DFT results

| crystal | symmetry | theory | remark | transverse wave speed cT in a polycrystalline solid [km/s] | Debye characteristic temperature from elastic data [K] |
|---|---|---|---|---|---|
| Co7Mo | No. 187 | r²SCAN | doubtful | 2.975 | 444.2 |
| YCuSTe | P21/c | GGA-PBEsol | - | 2.370 | 286.6 |
| Co7Ti | No. 187 | GGA-PBEsol | doubtful | 3.284 | 495.6 |
| Ir2Ti | No. 227 | GGA-PBEsol | - | 2.921 | 388.9 |
| MnGeF6 | No. 2 | HSE06 | - | 2.531 | 341.7 |
| Ga2AlIn3P3Sb3 | No. 157 | r²SCAN | - | 2.602 | 286.2 |
| CaK2I4 | C2/m | GGA-PBEsol | - | 1.370 | 131.8 |
| GaY3Se2 | No. 15 | PET-OMat-S (machine-learned potential) | - | 2.558 | 290.3 |